DFT results

Within r2SCAN, a complex of a P dopant on a Si site and a Sc dopant on a Si site in 4H-SiC in P6₃mc, no. 186 (4H polytype, charge 0, C1 symmetry, local vibrational mode: the only one, mostly of atoms other than the defect's P, in a phonon gap) is found to have a kinetic energy distribution (KED) fraction for one carbon atom 1.74 Å from the defect's phosphorus of 0.56, a fraction of the mode's kinetic energy on a nearby C atom of 0.09, a fraction of the mode's kinetic energy on a nearby Sc atom of 0.06, a kinetic energy distribution (KED) fraction for one carbon atom 1.84 Å from the defect's phosphorus of 0.04 and a kinetic energy distribution (KED) fraction for one carbon atom 1.81 Å from the defect's phosphorus of 0.04.
Within r2SCAN, a complex of a native O interstitial and a native O interstitial in ordered Hf₀.₅Zr₀.₅O₂ in Pc, no. 7 (polar orthorhombic phase, Hf and Zr in alternate (001) planes, charge +2, at a 3-fold site of O, C1 symmetry, local vibrational mode: the highest of 3, mainly a stretch of O-O) (remark: the structure may be metastable in r2SCAN) is found to have a share of the mode's kinetic energy (on the O with the shortest nearest-neighbour distance of the defect's 3) of 0.54 and a mode kinetic energy fraction on O at 1.46 Å from the defect's O of 0.44.
Within r2SCAN, Be on In's site next to Se on P's site in zinc-blende InP in F-43m (charge 0, C3v symmetry, local vibrational mode: the 2nd highest of 4) (remark: may lie within the host's longitudinal optical band) is found to have a fraction of the mode's kinetic energy localized on the defect's Be atom of 0.39, a fraction of the mode's kinetic energy on a P atom 2.23 Å from the defect's Be atom (largest fraction among 3 such atoms) of 0.14, a mode KE fraction on one P at 2.23 Å from defect Be (2nd highest of 3 values) of 0.14, a fraction of the mode's kinetic energy on a P atom 2.23 Å from the defect's Be atom (3rd largest fraction among 3 such atoms) of 0.13 and a tilt of the defect Be atom's oscillation direction away from ⟨111⟩ of 0 deg.
Within r2SCAN, a complex of a C dopant on an As site and an O dopant on an As site in zinc-blende AlAs (charge 0, Cs symmetry, local vibrational mode: the 3rd highest of 12 found about its light atoms, mainly a stretch of Al-C) (remark: further local modes may be missing) is found to have a fraction of the mode's kinetic energy localized on the defect's C atom of 0.81, a modal KE fraction (Al neighbour, 2.05 Å from defect C) of 0.11, a modal KE fraction (Al neighbour, 1.95 Å from defect C) of 0.03, a kinetic energy distribution (KED) fraction for the more strongly contributing of 2 Al atoms located 2.04 Å from the defect C of 0.02, a fractional contribution to the mode's kinetic energy from the smaller contributor of 2 aluminum atoms 2.04 Å from the defect's carbon of 0.02 and a tilt of the defect C atom's oscillation direction away from ⟨111⟩ of 6 deg.
Al on Ga's site next to B on Ga's site in wurtzite GaN in P63mc (charge +1, Cs symmetry, local vibrational mode: the 6th highest of 10 found about its light atoms, in a phonon gap) was studied in r2SCAN (remark: further local modes may be missing), where its fraction of the mode's kinetic energy localized on the defect's B atom equals 0.27, its kinetic energy distribution (KED) fraction for the more strongly contributing of 2 N atoms located 1.53 Å from the defect B equals 0.13, its fractional contribution to the mode's kinetic energy from the smaller contributor of 2 nitrogen atoms 1.53 Å from the defect's boron equals 0.13, its modal KE fraction (N neighbour, 1.54 Å from defect B) equals 0.13, its modal KE fraction (N neighbour, 1.88 Å from defect Al) equals 0.06 and its fraction of the mode's kinetic energy localized on the defect's Al atom equals 0.05.
Within r2SCAN, a complex of a Mg dopant on a Ga site and a Si dopant on a Ga site in β-Ga₂O₃ (charge 0, at a 6-fold site of Ga and a 4-fold site of Ga, C1 symmetry, local vibrational mode: the 4th highest of 4, mostly of atoms other than the defect's Si) (remark: may lie within the host's longitudinal optical band) is found to have a modal KE fraction (O neighbour, 1.66 Å from defect Si) of 0.43, a kinetic energy distribution (KED) fraction for the more strongly contributing of 2 O atoms located 1.65 Å from the defect Si of 0.20, a fractional contribution to the mode's kinetic energy from the smaller contributor of 2 oxygen atoms 1.65 Å from the defect's silicon of 0.10, a fraction of the mode's kinetic energy localized on the defect's Si atom of 0.07 and a modal KE fraction (O neighbour, 1.63 Å from defect Si) of 0.07.